{"compound": "4H-SiC", "space_group": "P6₃mc", "system": "interstitial boron atom, 4H polytype, charge 0, spin 1/2, about Cs symmetry, nucleus: C with 4 Si at 1.84 to 1.91 Å, 2.63 Å from the atom with the most spin, mean of 2 alike", "method": "hybrid DFT (HSE06)", "remark": "this charge is never the stable one", "principal ¹³C hyperfine value (smallest in size) [MHz]": 17.3, "principal ¹³C hyperfine value (middle in size) [MHz]": 17.4, "principal ¹³C hyperfine value (largest in size) [MHz]": 25.8, "core-polarization part of the isotropic ¹³C hyperfine coupling [MHz]": -2.17}